Computed values

compound, symmetry, system, method, electron effective mass [electron masses]
orthorhombic SrSnO3, Pnma, "+2% uniaxial strain along [010], other dimensions held", GGA-PBE, 0.41
cubic Rb₂AgSbCl₆, -, -, GGA-PBEsol, 0.35